Computed values

crystal; space group; method; result
Pd₄Sc₅Y; P4/mmm, tetragonal; r2SCAN meta-GGA; states at the Fermi level 0.78 per eV per atom
CoCrGaRu; F-43m, cubic; r2SCAN meta-GGA; "colour CIELAB (L*) 81; colour CIELAB (a*) -2; colour CIELAB (b*) 3; colour CIELAB (C*) 4"
GeLa₈S₄Se₃; R-3m, rhombohedral; r²SCAN+rVV10; mean interband ε2 from 800 to 2500 nm 10
La₃Ni₆PtRh₂; R-3m, rhombohedral; r2SCAN meta-GGA; "plasma frequency 2.27 eV; rms Fermi velocity 2.18 ×10⁵ m/s; resistivity times mean free path 24.0 ×10⁻¹⁶ Ω m²; lowest plasma frequency 2.23 eV; highest plasma frequency 2.33 eV; resistivity times mean free path along best axis 23.5 ×10⁻¹⁶ Ω m²"